formula, space group, system, theory, remark, result
8H-ZnS, P63mc, "-3% biaxial strain in the (0001) plane, other dimensions held", Stillinger-Weber (force field), -, E_strain 28.55 meV per atom; average in-plane stress (tensile positive) -9.788 GPa
InN, F-43m, +1.5% uniaxial strain along [110], GGA-PBEsol, -, E_strain 1.453 meV per atom; uniaxial stress (tension positive) 2.093 GPa
Ruddlesden-Popper Sr2ZrO4, I4/mmm, +1% uniaxial strain along [110], r²SCAN, -, E_strain 0.683 meV per atom; uniaxial stress (tension positive) 1.585 GPa
rhombohedral In2GaAlO6, R3, +1.6% biaxial strain in the (0001) plane, GGA-PBE, -, E_strain 6.764 meV per atom; average in-plane stress (tensile positive) 6.192 GPa
SnGeSi2O8, P3, +2.4% biaxial strain in the (0001) plane, rigid-ion Morse (force field), -, E_strain 7.749 meV per atom; average in-plane stress (tensile positive) 2.521 GPa
Ti3Cu2Al2, I4mm, -4.5% biaxial strain in the (001) plane, EAM (force field), doubtful: it relaxed to a cell whose proportions differ from the given one's by over 8%, E_strain 18.70 meV per atom; average in-plane stress (tensile positive) -4.891 GPa
zinc-blende InSb, F-43m, +2% uniaxial strain along [110], GGA-PBE, -, E_strain 2.214 meV per atom; uniaxial stress (tension positive) 0.990 GPa
tetragonal CoRuGeSi, P4mm, -1% biaxial strain in the (110) plane, MACE-MPA-0 (machine-learned potential), -, E_strain 3.181 meV per atom; average in-plane stress (tensile positive) -3.982 GPa
hexagonal Zn2InAlO5, P63/mmc, +2% biaxial strain in the (0001) plane, LDA, -, E_strain 7.377 meV per atom; average in-plane stress (tensile positive) 5.481 GPa
WMoO6, -, "two-dimensional crystal, +2% uniaxial strain in its plane, at right angles to a shortest lattice vector, other dimensions held", PET-OMAD-S (machine-learned potential), -, E_strain 2.941 meV per atom; 2D uniaxial stress σ (positive in tension) 2.300 N/m
CuPt-ordered InGaAs2, R3m, "+2.4% biaxial strain in the (0001) plane, other dimensions held", PET-OMat-S (machine-learned potential), -, E_strain 11.77 meV per atom; average in-plane stress (tensile positive) 2.776 GPa
hexagonal LuRuB, P-62m, +1% biaxial strain in the (0001) plane, PET-OMAD-S (machine-learned potential), -, E_strain 2.162 meV per atom; average in-plane stress (tensile positive) 2.580 GPa
orthorhombic perovskite BaTiO3, -, +1.5% biaxial strain in the (010) plane, GGA-PBEsol, -, E_strain 5.234 meV per atom; average in-plane stress (tensile positive) 4.583 GPa
monoclinic HfZrCl8, P2, +1.5% shear strain between [100] and [010], SevenNet-0+D3(BJ) (machine-learned potential), -, E_strain 0.184 meV per atom; stress in shear 0.147 GPa
GeSSe, -, "two-dimensional crystal, +1.6% biaxial strain in its plane", GGA-PBE, -, E_strain 5.710 meV per atom; avg. in-plane σ2D (tension > 0) 1.510 N/m
tetragonal MgZnO2, P4/mmm, -1.5% biaxial strain in the (001) plane, PET-OMat-S+D3(BJ) (machine-learned potential), -, E_strain 4.222 meV per atom; average in-plane stress (tensile positive) -4.865 GPa